Calculated properties

orthorhombic MnFe<sub>6</sub>In<sub>3</sub>GaTiO<sub>18</sub> (Pnn2, orthorhombic)
functional: r2SCAN+U, by a search for non-collinear orders
net moment with spins free to turn: 3.31 μB per formula unit

tetragonal Cu<sub>3</sub>Be<sub>2</sub>O<sub>5</sub> (P4<sub>2</sub>/mmc, tetragonal)
functional: r2SCAN+U, by a search for non-collinear orders
net moment with spins free to turn: 0.00 μB per formula unit

Mn4SiB2 (Cmmm)
functional: r2SCAN, by a search for non-collinear orders
net moment with spins free to turn: 0.00 μB per formula unit

hexagonal FeRu<sub>2</sub>Pd (P-6m2, hexagonal)
functional: r2SCAN, by a search for non-collinear orders
net moment with spins free to turn: 0.00 μB per formula unit

Ti3V10O16 (Pm-3n)
functional: r2SCAN+U, by a search for non-collinear orders
net moment with spins free to turn: 0.00 μB per formula unit

orthorhombic YCo<sub>2</sub>NiZn<sub>2</sub> (Cmmm, orthorhombic)
functional: r2SCAN, by a search for non-collinear orders
net moment with spins free to turn: 0.00 μB per formula unit

TiTcO4 (P1)
functional: r2SCAN+U, by a search for non-collinear orders
net moment with spins free to turn: 0.00 μB per formula unit

ScMn₂YO₆ (P31m, #157)
functional: r2SCAN, by a search for non-collinear orders
net moment with spins free to turn: 0.00 μB per formula unit

Li4Mn8Fe3AlO16 (Pmmm)
functional: r2SCAN+U, by a search for non-collinear orders
net moment with spins free to turn: 2.98 μB per formula unit

Ba3Y2Ir2O12 (Pn-3m)
functional: r2SCAN, by a search for non-collinear orders
net moment with spins free to turn: 0.00 μB per formula unit

Fe2TiO5 (Cmc21)
functional: r2SCAN+U, by a search for non-collinear orders
net moment with spins free to turn: 0.00 μB per formula unit

triclinic Fe<sub>4</sub>Mo<sub>2</sub>O<sub>9</sub> (P-1, triclinic)
functional: r2SCAN+U, by a search for non-collinear orders
net moment with spins free to turn: 0.00 μB per formula unit